First-principles data

Crystal, System, Functional, Remark, Result
"Si(100)-(2×1), with one NH2 and one H on each dimer, and every NH2 on the same side of the row", "etch step (*Si)2(*SiH)Si(NH2) + H2O(g) → (*Si)2(*SiH)Si(OH) + NH3(g) (H2O replacing NH2), 1.18 nm² cell", rev-vdW-DF2//r2SCAN+rVV10, r2SCAN+rVV10 missed its lab check on barriers, ΔE‡ relative to the adsorbed reactants 0.72 eV; transition-state energy relative to the separated reactants 0.20 eV; reverse barrier from the adsorbed products 0.77 eV
"dehydrated a-SiO2 (1.4 free OH nm⁻², strained and exposed Si)", "reaction HfCl4 → HfCl3* + Cl* (opening one of the surface's Si-O bonds), 1.45 nm² cell", HSE06-D3(BJ)//r2SCAN+rVV10, r2SCAN+rVV10 missed its lab check on barriers; a higher saddle may lie on the way; one patch of a glass that a learned potential made; the slab has a lower form, transition-state energy relative to the adsorbed state 0.26 eV; transition-state energy relative to the separated reactants -1.09 eV
"Si0.5Ge0.5(001)-2×1 with Cl surface coverage, in-plane lattice constant fixed to that of Si (ε = −2.0%)", "reaction SiCl2(g) + Cl* → SiCl3* (insertion in a surface bond) at a surface Si atom, 2.36 nm² cell", r2SCAN+rVV10, not checked against measurements; one random arrangement of the alloy, forward reaction barrier from the adsorbed state 0.33 eV; transition-state energy relative to the separated reactants 0.02 eV; backward reaction barrier 1.72 eV; effective energy barrier (largest climb from any state to any later state on the path) 0.33 eV
amorphous Si3N4 with 4.3 NH2 and 4.3 NH per nm², "reaction N-H* + MoO2Br2 → N-MoO2Br* + HBr, 1.16 nm² cell", r2SCAN+rVV10, this method missed its lab check on barriers; its edge-sharing tetrahedra may be unusually reactive; one patch of a glass that a learned potential made; the slab has a lower form, transition-state energy relative to the adsorbed state 0.52 eV; transition-state energy relative to the separated reactants -1.00 eV